Calculated properties

Tl substituting for In in Ti5In2 (C2/m) (1 in 8) was studied in GAM, where its DOS within ~0.4 eV of E_F equals 1.182 states/eV per atom. Cd5Hg3Te8 (P-4) was studied in HSEsol, where its c13 equals 38.54 GPa, its c33 equals 57.75 GPa, its c44 equals 22.67 GPa and its Poisson's ratio ν_H in the Hill approximation equals 0.340. Within GGA-PBEsol, Al3Ca3Sn2Zn (P31m, trigonal) is found to have a DOS within ~0.4 eV of E_F of 0.355 states/eV per atom. A neutral S vacancy in KCNS (Pbcm) (32-atom cell) was studied in HSE06@PBE, where its calculated widest gap in the density of states around E_F equals 5.311 eV and its calculated energy separation between the highest filled and lowest empty states equals 5.311 eV. A Sn dopant on a Si site (SnSi) in A15 trimolybdenum silicide (Pm-3n, cubic) (1 out of 8) was studied in r2SCAN+D3(BJ)-ATM, where its ΔE_sub equals 1.78 eV. A neutral Br-on-Na antisite (site 2 of 2) in CsNa2YBr6 (R3) (30-atom cell, from the pure elements) was studied in r2SCAN meta-GGA, where its energy of formation equals 3.91 eV. Within r2SCAN meta-GGA, a Sn dopant on a Ti site (SnTi) (site 1 of 2) in BiN2STi4 (P-6m2, hexagonal) (1 out of 16) is found to have a DOS within ~0.4 eV of E_F of 0.512 states/eV per atom. LaOPb (P4/nmm, tetragonal) was studied in SevenNet-0 (machine-learned potential), where its c44 equals 8.09 GPa, its Poisson's ratio ν_H in the Hill approximation equals 0.365, its polycrystalline P-wave velocity equals 2.994 km/s, its transverse sound velocity v_t of the polycrystalline aggregate equals 1.379 km/s and its Debye temperature from elastic wave velocities equals 157.7 K. a Ba2H2Se(10-11) slab (P-3m1, trigonal) (13.9 Å thick film) was studied in GGA-PBEsol, where its E_vac − E_VBM equals 2.85 eV. Within HSE06+D3(BJ), a neutral In-on-Ga antisite (site 1 of 2) in In2GaSe2S (P3m1) (36-atom cell) is found to have a calculated widest gap in the density of states around E_F of 1.417 eV and a calculated energy separation between the highest filled and lowest empty states of 1.417 eV. Within TASK, a S dopant on a F site (SF) in CrF4Sr (I4/mcm, tetragonal) (1 out of 16) is found to have a net spin magnetisation per cell of 15 Bohr magnetons and a largest on-site spin moment of 3.860 Bohr magnetons. A neutral Ni interstitial in La3Pt2NiIn3 (P31m) (27-atom cell) was studied in SOGGA (remark: doubtful: the average over energy may be far from the value at the Fermi level itself, and can even change the other way), where its DOS within ~0.4 eV of E_F equals 0.652 states/eV per atom. A two-dimensional (2D) nanosheet of ReSTe (P-1, triclinic) (2 monolayers) was studied in HSE06+D3, where its calculated bandgap energy equals 1.59 eV. a TeTi5(100) slab (Cmmm, orthorhombic) (6.0 Å thick film) was studied in HSE06 hybrid DFT, where its calculated bandgap energy equals 0.00 eV. Within sX-LDA, a film, in (001) orientation, of Au4In3Pd2 (~8 Å thick, indexed on the ordered crystal's axes, outermost In replaced by Sn) is found to have a workfunction of 4.70 eV. Within HSE06 hybrid DFT, an As dopant on a Se site (AsSe) in ordered CaSe0.5Te0.5 (P4/mmm, tetragonal) (As doping level: 25%) is found to have a calculated widest gap in the density of states around E_F of 1.108 eV, a calculated energy separation between the highest filled and lowest empty states of 0.000 eV and a net spin magnetisation per cell of 1 Bohr magnetons. Ga substituting for Pd in MoSi2-type Ti2Pd (I4/mmm) (1 in 9) was studied in r2SCAN meta-GGA, where its DOS within ~0.4 eV of E_F equals 0.724 states/eV per atom. Within GGA-PBEsol, RhTa (P2/m, monoclinic) is found to have a DOS within ~0.2 eV of E_F of 0.952 states/eV per atom. Within r2SCAN meta-GGA, B3Fe7 (P63mc, hexagonal) is found to have a DOS within ~0.4 eV of E_F of 0.454 states/eV per atom, a spin polarization near the Fermi level of -30.42 % and a largest on-site spin moment of 2.590 Bohr magnetons. Neutral antisite Sb on the Au sublattice (SbAu) (site 2 of 2) in Au3In2Sb (C2/m, monoclinic) (36 atoms per supercell) was studied in GGA-PBEsol, where its DOS within ~0.4 eV of E_F equals 0.372 states/eV per atom. Within SevenNet-l3i5 (machine-learned potential), neutral antisite As on the Rh sublattice (AsRh) (12-fold site) in As3Rh6SiSr (P-6m2, hexagonal) (33-atom supercell, referenced to the pure elements) is found to have an energy of formation of 1.49 eV. The (101) surface of LaCu2P2 (I4/mmm) (11.0 Å film) was studied in DFT-LDA, where its calculated bandgap energy equals 0.00 eV. Within PBEsol+SOC, a Co2Fe3Mn(010) slab (Cmmm, orthorhombic) (6.0 Å thick film) is found to have a net spin moment of 2.02 Bohr magnetons per atom. ordered Y4CSe1.5S0.5 (C2/m, monoclinic) was studied in GGA-PBEsol, where its calculated bandgap energy equals 0.00 eV. a HfNiSi2Ta(010) slab (C2/m, monoclinic) (3.8 Å thick film) was studied in SOGGA (remark: doubtful: it includes the strain energy of another functional's geometry), where its surface energy equals 2.70 J/m^2. A S dopant on a C site (SC) in B1 niobium(IV) carbide (1 out of 27) was studied in GGA-PBEsol (remark: doubtful), where its ΔE_sub equals 0.50 eV. V substituting for Nb in Ta5Nb2MoC8 (C2/m) (1 in 4) was studied in HSE06 hybrid DFT (remark: doubtful: it includes the strain energy of another functional's geometry), where its ΔE_sub equals 0.58 eV. a Ba4Bi2S(001) slab (C2/m, monoclinic) (8.4 Å thick film) was studied in GGA-PBEsol, where its surface energy equals 0.43 J/m^2. Within r2SCAN meta-GGA, an Al4Cu3Mn(110) slab (P4/mmm, tetragonal) (10.3 Å thick film) (remark: doubtful) is found to have a DOS within ~0.2 eV of E_F of 0.241 states/eV per atom. Within GGA-PBEsol, a GeRhTa(010) slab (Pnma, orthorhombic) (3.8 Å thick film) is found to have a surface energy of 2.21 J/m^2. an ordered Ge2.5Si1.5C(010) slab (Imm2, orthorhombic) (5.4 Å thick film) was studied in PET-OMAD-S (machine-learned potential), where its surface energy equals 1.00 J/m^2. Within r2SCAN+SOC, a neutral Ca vacancy (VCa) (14-fold site) in Ag4Ca3Mg7 (C2/m, monoclinic) (42 atoms per supercell) is found to have a DOS within ~0.4 eV of E_F of 0.492 states/eV per atom.